First-principles data

Compound, Symmetry, Functional, Centroid of the occupied Cl 3p PDOS (E_VBM = 0) [eV]
orthorhombic NpBr3Cl, "Pmma, orthorhombic", r2SCAN+rVV10, -2.08